Task: estimate the r²SCAN+rVV10 result for polar orthorhombic (Pca21) HfO2 with Al on 6.25% of the cation sites and Nb on 6.25% of the cation sites ((001) film at 0% biaxial strain, one quasi-random Hf28Al2Nb2O64 cell).
Answer: effective coordination number around O 3.3 and d_mean(O), bond length 2.105 angstrom

Task: estimate the transition-state theory on rev-vdW-DF2//r²SCAN+rVV10 result for acetylacetone (enol) adsorbed on amorphous HfO₂ surface with an OH density of 6.7 nm⁻² (1.19 nm² of surface per supercell) (remark: not checked against measurements; one patch of a glass that a learned potential made).
Answer: Arrhenius activation energy for molecular desorption (250 °C) 1.03 eV, log10 of the molecular desorption rate constant in s⁻¹ at 150 °C 5.7, log10 of the molecular desorption rate constant in s⁻¹ at 250 °C 8.0, log10 of the molecular desorption rate constant in s⁻¹ at 350 °C 9.6 and log10 of the molecular desorption rate constant in s⁻¹ at 450 °C 10.7

Task: estimate the HSE06 result for an interstitial Mo atom inside a free-standing 2H-MoS₂ monolayer at +2% biaxial strain (remark: not checked against measurements).
Answer: binding energy of the free neutral atom to the sheet (positive if bound) 1.64 eV

Task: estimate the PBEsol result for hexagonal B₂MgNi₃ (P6₄22) (r2SCAN-optimized geometry).
Answer: vF (Fermi-surface average) 2.51 ×10⁵ m/s

In the lab, CV (Fm-3m) shows a formation enthalpy of -101 kJ/mol (298 K).
Task: estimate the RPBE on rescaled r²SCAN geometries result for cubic CV (Fm3̄m) (remark: run without spin, though r2SCAN would give the crystal moments).
Answer: formation energy from the elements -0.5 eV per atom

Task: estimate the r²SCAN-D4//ωB97X-D3(BJ) result for dissociative electron capture by gaseous RuI(CO)₂ to form the RuI(CO)⁻ anion and neutral CO (remark: not checked against measurements).
Answer: Eth (thermochemical, 0 K) -0.18 eV

Task: estimate the transition-state theory on r²SCAN+rVV10 result for MoO2Cl2 adsorbed on a full inhibitor layer of trichloro(propyl)silane (bound by Si(nPr)Cl3 → SiC3H7Cl2* + Cl*; 1.7 per nm²) on clean (100) surface of TiN (1.78 nm² of surface per supercell) (remark: not checked against measurements; with estimated vibrations).
Answer: log10 of the frequency factor for molecular desorption in s⁻¹ at 400 °C 19.1

Q: What does CCSD(T)//PBE0-D3(BJ) give for the gas-phase reaction TaCl4(NHtBu) → TaCl4(NH2) + Me2C=CH2 (remark: not checked against measurements)?
A: The enthalpy change of the reaction at 298 K is 66.5 kJ/mol.

Q: What does r²SCAN+rVV10//rev-vdW-DF2 give for atomic O adsorbed on Mo(110) precovered with 9.1 O per nm² (1.75 nm² cell) (remark: the same calculation in rev-vdW-DF2 missed its lab check on clean surfaces)?
A: The formation energy ΔEf with respect to gaseous H₂O and H₂ is -1.44 eV.

Task: estimate the r²SCAN+rVV10 result for one H2O molecule in a-SiN:H ([H] = 20 at.%, cell composition Si₄₄N₆₂H₂₆) (site of lowest insertion energy in one supercell, nearest atom of the unperturbed glass 2.13 Å from its center, tightest contact H–N 1.90 Å, thermal motion neglected) (remark: the glass is a bond-switching model; for the intact gas, which may also react with the glass).
Answer: harmonic wavenumber ν̃ of the 7th highest guest mode in a rigid glass matrix 190 1/cm, harmonic wavenumber ν̃ of the 8th highest guest mode in a rigid glass matrix 140 1/cm and harmonic wavenumber ν̃ of the 9th highest guest mode in a rigid glass matrix 90 1/cm

Q: What does r2SCAN give for a-HfO₂/a-InGaZn₄O₇ interface with a nearby oxygen vacancy (z = 0.8 Å into a-HfO₂ (z = 0 at interface 2), bonding neighbors: 3 Hf) (remark: one site in one model; shallow levels aren't counted; the defect moves or rebonds away from this site; a lower structure may be missing)?
A: The lowest-formation-energy charge state across the whole amorphous InGaZn₄O₇ band gap is 2 e.

Task: estimate the transition-state theory on r²SCAN+rVV10 result for the reaction [C2H3O2]* + MoO2Cl2 → Cl* + [C2H3O2]MoO2Cl at a full inhibitor layer of acetic acid (bound by AcOH + OH* → C2H3O2* + H2O; 3.4 per nm²) on amorphous WO₃ with 4.1 × 10¹⁴ OH/cm² (model of W native oxide) (1.46 nm² periodic slab, gas held at 10 Pa) (remark: not checked against measurements; one patch of a glass that a learned potential made; with estimated vibrations).
Answer: log10 of the net rate per site in s⁻¹ at 250 °C, ignoring competing reactions -12.1, log10 of the net rate per site in s⁻¹ at 400 °C, ignoring competing reactions -9.6 and log10 of the net rate per site in s⁻¹ at 550 °C, ignoring competing reactions -8.0